Calculated properties

Compound, Space group, System, Functional, Remark, Formation energy with Fermi level in mid gap [eV], Most stable charge with Fermi level in mid gap [e], Formation energy with Fermi level at valence band top (charge +3) [eV], Formation energy with Fermi level at valence band top (charge -1) [eV]
BiSbTe3, "P2/m, #10", "As interstitial defect (As_i), atomically ordered alloy, each species in equilibrium with its pure elemental phase", hybrid DFT (HSE06), an unsure finite-size correction; a lower state may be missing; not checked against measurements, 1.75, 3, 0.80, 2.15